Computed values

rev-vdW-DF2 run on TeSe2 (P41212) finished: calculated E_g = 0.26 eV
r2SCAN run on SnZrO3 (P4mm) finished: calculated E_g = 1.62 eV